Simulation summary

Q: What does r2SCAN+rVV10 give for a neutral vacancy on the Ba sublattice in HfBa2S4 (I4/mmm) (Ba-rich)?
A: The defect formation energy is 7.13 eV.

Q: What does DFT (r2SCAN) give for a neutral Si vacancy in ScRhIrSi2 (I-4m2) (Si-rich)?
A: The defect formation energy is 3.32 eV.

Task: estimate the r2SCAN+U result for a neutral vacancy on the vanadium sublattice in vanadium(IV) oxide(A) (P4/ncc) (V-rich).
Answer: defect formation energy 5.97 eV

Q: What does DFT (r2SCAN) give for a neutral vacancy on the Sr sublattice in Pd3SrO4 (Pm-3n) (Sr-rich)?
A: The defect formation energy is 7.28 eV.

Task: estimate the DFT (r2SCAN) result for a neutral Co vacancy in Fe4CoGa2 (R-3m) (Co-rich).
Answer: defect formation energy 0.80 eV

Task: estimate the DFT (r2SCAN) result for a neutral Sc vacancy in ScGeTaO6 (P42nm) (Sc-rich).
Answer: defect formation energy 13.33 eV

Q: What does DFT (r2SCAN) give for a neutral vacancy on the Bi sublattice in Bi2SrO6 (P-31m) (Bi-rich)?
A: The defect formation energy is 7.24 eV.

Q: What does r2SCAN+rVV10 give for a neutral Ge vacancy in Bi2Ge3Te6 (R3m) (site 3a at 0 0 0.73, Ge-rich)?
A: The defect formation energy is -0.16 eV.

Task: estimate the DFT (r2SCAN) result for a neutral vacancy on the Co sublattice in CoLaGe2 (Cmcm) (Co-rich).
Answer: defect formation energy 0.45 eV

Q: What does DFT (r2SCAN) give for a neutral vacancy on the O sublattice in InScO3 (R-3) (O-rich)?
A: The defect formation energy is 4.98 eV.

Task: estimate the DFT (r2SCAN) result for a neutral vacancy on the Zn sublattice in ZnHg2S3 (P3m1) (Zn-rich).
Answer: defect formation energy 3.34 eV

Q: What does DFT (r2SCAN) give for a neutral vacancy on the Cd sublattice in CdMgSi2P4 (I-4) (Cd-rich)?
A: The defect formation energy is 3.37 eV.

Task: estimate the DFT (r2SCAN) result for a neutral vacancy on the Ta sublattice in Pt3Ta (Pmmn) (Ta-rich).
Answer: defect formation energy 3.99 eV

Q: What does DFT (r2SCAN) give for a neutral vacancy on the Mg sublattice in GaMg6O8 (Fm-3m) (Mg-rich)?
A: The defect formation energy is 8.46 eV.

Q: What does DFT (r2SCAN) give for a neutral Si vacancy in Na5Tb4Si4O16F (I-4) (Si-rich)?
A: The defect formation energy is 13.01 eV.

Q: What does DFT (r2SCAN) give for a neutral vacancy on the Ba sublattice in Ag2Ba (P6/mmm) (Ba-rich)?
A: The defect formation energy is 2.76 eV.